DFT results

Task: estimate the r2SCAN result for monoclinic Al2VO7H3 (C2/m).
Answer: effective electron mass at 28° to the ab-plane normal 9.9 m_0, effective electron mass in the b direction 13 m_0 and effective mass of electrons at an angle of 11° to [10−1] 18 m_0